{"formula": "Tl4Ce3YS8", "sg": "R-3m", "xc": "r²SCAN+rVV10", "magnetic moment on the cerium atom [Bohr magnetons]": 0.99}
{"formula": "monoclinic intermetallic Sr5Al2Sn5", "sg": "C2/m", "xc": "DFT (r2SCAN)", "principal EFG component Vzz at the Al site [×10²¹ V/m²]": 1.42, "asymmetry parameter of the electric field gradient at Al": 0.52, "unsigned quadrupole coupling constant (QCC) of Al [MHz]": 5.04, "maximum aluminum nuclear quadrupole resonance (NQR) frequency [MHz]": 1.44}
{"formula": "monoclinic BaCoF5 (barium cobalt fluoride)", "sg": "C2/m", "xc": "hybrid DFT (HSE06)", "calculated min. direct gap [eV]": 4.06}
{"formula": "triclinic C18H12F4I2N2", "sg": "P-1", "xc": "r²SCAN+rVV10", "shortest C–H distance [Å]": 1.08, "shortest C–N distance [Å]": 1.33, "shortest C–F distance [Å]": 1.34, "shortest C–C distance [Å]": 1.38, "shortest C–I distance [Å]": 2.12}
{"formula": "ScNbFe2", "sg": "Fm-3m", "xc": "DFT (r2SCAN)", "total magnetic moment per atom [μB per atom]": 0.00}
{"formula": "monoclinic RaSc2F8 (radium scandium fluoride)", "sg": "C2", "xc": "r²SCAN + SOC", "energy separation of the spin-split valence bands [meV]": 28, "coefficient α of the SOC-induced valence-band spin splitting [eV Å]": 0.10, "conduction-band spin splitting Δc [meV]": 10}
{"formula": "rhombohedral intermetallic Rb5AgBi2", "sg": "R-3m", "xc": "r²SCAN+rVV10", "calculated minimum direct band gap with spin-orbit coupling [eV]": 0.51}
{"formula": "MnPd7As2Te2", "sg": "I4/mmm", "xc": "DFT (r2SCAN)", "number of electrons in occupied 3d states per Mn atom": 5.4, "occupied Mn 3d band centre relative to EF [eV]": -2.98, "number of electrons in occupied 4d states per Pd atom": 9.2, "occupied Pd 4d band centre relative to EF [eV]": -3.23, "number of electrons in occupied 4s states per As atom": 1.7, "occupied As 4s band centre relative to EF [eV]": -11.42}
{"formula": "cubic pyrochlore yttrium pyrogermanate", "xc": "DFT (r2SCAN)", "DOS effective mass md* of the conduction band [m_0]": 0.34, "conduction-band effective DOS at room temperature [cm^-3]": 5e+18, "energy separation to the next conduction band [eV]": 1.41, "effective mass of holes [m_0]": 2.6, "m*_DOS,h [m_0]": 11, "effective density of states in the valence band at room temperature [cm^-3]": 9.1e+20}
{"formula": "triclinic BaBeNpN3 (barium beryllium neptunium nitride)", "sg": "P-1", "xc": "DFT (r2SCAN)", "magnetic moment on the neptunium atom [Bohr magnetons]": 1.81}
{"formula": "triclinic MgMn6(PO4)6", "sg": "P1", "xc": "r²SCAN+U", "total magnetic moment per atom [μB per atom]": 0.00}
{"formula": "monoclinic TiNb2Te4 (titanium niobium telluride)", "sg": "C2/m", "xc": "DFT (r2SCAN)", "principal EFG component Vzz at the Ti site [×10²¹ V/m²]": -2.87, "asymmetry parameter of the electric field gradient at Ti": 0.32, "unsigned quadrupole coupling constant (QCC) of Ti [MHz]": 17.1, "maximum titanium nuclear quadrupole resonance (NQR) frequency [MHz]": 3.63, "principal EFG component Vzz at the Nb site [×10²¹ V/m²]": -2.85, "asymmetry parameter of the electric field gradient at Nb": 0.38}